Crystal; Space group; Case; Theory; Formation energy [eV]
NbZr4C5; R-3m; neutral C vacancy (VC) (site 2 of 3), 30-atom cell, chemical potentials of the pure elements; DFT (PBEsol); 0.89